monoclinic AlGaTeSSe [Pc], shear strain of +1.12% between the [100] and [010] directions / GLLB-SC / harmonic mean of the directional hole effective masses 0.581 m₀
monoclinic C4H7I2NS2 [Cc], under 10 GPa pressure / DFT-LDA / calculated band gap 2.04 eV
orthorhombic TaMo3 [Immm], -1% [001] uniaxial strain / GGA-PBEsol / electronic DOS in a window of about ±0.2 eV centered on the Fermi energy 0.462 states/eV per atom / average band velocity magnitude at EF 7.638 10⁵ m/s / strain energy 1.520 meV/atom / σ_uniaxial (tensile > 0) -2.934 GPa
TiN2 [Pnnm], on the lattice of RuN2 / GGA-PBEsol / electronic DOS in a window of about ±0.2 eV centered on the Fermi energy 0.160 states/eV per atom
tetragonal Sc6In2BN [P4/mmm] / GGA-PBEsol / Hill-averaged shear modulus GH 77.63 GPa / aggregate Young's modulus Y (VRH) 183.9 GPa / c11 200.4 GPa / c12 45.08 GPa / c13 42.65 GPa / c33 214.2 GPa
trigonal Ba3MnSb2O6 [P-3m1], under 9 GPa pressure / HSE12s / calculated band gap 0.00 eV
tetragonal Rb3NbO4 [I-42m] / HSE / incompressibility 30 GPa
rhombohedral CoSnBi [R-3m] / rVV10 / formation energy from the elements 0.13 eV atom⁻¹
orthorhombic TaAu2 [Immm] / GGA-PBEsol / incompressibility 215 GPa
tetragonal Sr2PtIn3Ga4 [P-4m2] / MS-B86bl / atomic volume 23.6 Å³/atom
tetragonal Co4PtNi4 [I4/mmm] / GAM / calculated band gap 0.00 eV
trigonal Hf3CrAl2C2 [P3m1] / BEEF-vdW / atomic volume 15.3 Å³/atom